DFT results

Ziman's formula (on r²SCAN's electron-phonon coupling, with PBEsol's spin-orbit correction) predicts that Hf3AlB8 (P6/mmm) (spin-orbit: if heavy) has a rise of the phonon-limited resistivity with temperature at 300 K of 0.511 % per K.

Ziman's formula (on r²SCAN's electron-phonon coupling, with PBEsol's spin-orbit correction) predicts that Hf3ZrC4 (Cmmm) has a rise of the phonon-limited resistivity with temperature at 300 K of 0.508 % per K.